## defect complex V_O + 2 H near the heterointerface of an amorphous HfO2 film on amorphous InGa3Zn2O8, in the amorphous InGa3Zn2O8, 0.7 Å away from interface 1
TASK results
remark: one site in one model; the glass itself may hold the carrier; the passivant doesn't stay bonded at the defect; includes a wider rearrangement of the stack; the same calculation in HSE06 missed its lab check
(+4/+2) charge transition level above the VBM of amorphous InGa3Zn2O8: 2.32 eV

## near-interface C_O plus H in an a-Al2O3/a-InGa3Zn2O8 stack, in the amorphous InGa3Zn2O8, 1.8 Å away from interface 1
HISS results
remark: one site in one model; a metastable level in HSE06; the glass itself may hold the carrier; includes a wider rearrangement of the stack; the same calculation in HSE06 missed its lab check
(0/-1) charge transition level above the VBM of amorphous InGa3Zn2O8: 3.10 eV